Computed values

r2SCAN+rVV10 gives the reaction Y-O + H2 → Y-H + H-O of one molecule with one Y-O bond in Y<sub>2</sub>O<sub>3</sub> glass (saddle-point configuration, one Y–O bond (2.32 Å) picked for low saddle-point energy, attacked Y bound to 6 O, leaving O shared by 3 Y, angles of 96° and 131° with this bond) (remark: a learned potential made the glass; other bonds change too) a Bader charge on Y at the site of attack of 2.17 e, a net atomic charge of the leaving O from Bader analysis of -1.39 e, a QTAIM charge of the molecule's attacking H atom of -0.43 e and an AIM charge on the hydrogen atom being transferred of 0.33 e.